compound	space group	system	theory	remark	result
orthorhombic TiSi2	Fddd, no. 70	S_{Si} center, with a the shortest axis and c the longest	DFT (PBEsol)	not checked against measurements	formation energy relative to that of S's most stable site (extreme Ti-rich limit, where a native defect costs no energy) 0.00 eV; formation energy relative to that of S's most stable site (extreme Si-rich limit, where a native defect costs no energy) 0.00 eV; formation energy relative to that of S's most stable site (chemical potentials midway between their two extremes) 0.00 eV
cubic CoSi	P213, no. 198	S_{i} center	RPBE	not checked against measurements; a host atom left its site as it relaxed; may not be converged with the cell's size	formation energy relative to that of S's most stable site (extreme Co-rich limit, where a native defect costs no energy) 5.39 eV; formation energy relative to that of S's most stable site (extreme Si-rich limit, where a native defect costs no energy) 3.67 eV; formation energy relative to that of S's most stable site (chemical potentials midway between their two extremes) 4.53 eV
cubic Al	Fm-3m, no. 225	S substituting for Al in an off-center position	DFT (PBEsol)	not checked against measurements	formation energy relative to that of S's most stable site 0.00 eV
cubic NiAl	Pm-3m, no. 221	S_{Ni} center	DFT (PBEsol)	not checked against measurements	formation energy relative to that of S's most stable site (extreme Ni-rich limit, where a native defect costs no energy) 1.13 eV; formation energy relative to that of S's most stable site (extreme Al-rich limit, where a native defect costs no energy) 0.00 eV; formation energy relative to that of S's most stable site (chemical potentials midway between their two extremes) 0.14 eV